First-principles data

| compound | system | theory | remark | log10 of the Mo(110)/Si3N4 uptake rate ratio at 250 °C |
|---|---|---|---|---|
| clean Mo(110) vs. a-Si3N4, σ(NH2) = 4.3 nm⁻², σ(NH) = 4.3 nm⁻² | initial uptake of MoO2Cl2 after the inhibitor pivalic acid (100 Pa; a layer with a one-molecule gap in each cell wherever it stays), precursor supplied at 10 Pa | transition-state theory on r²SCAN+rVV10 (no better than guessing on published processes) | this method missed its lab check on sticking probabilities; first steps on ideal surfaces, not a film's selectivity; one patch of a glass that a learned potential made; the slab has a lower form; this approach missed its lab check on selectivity | 9.4 |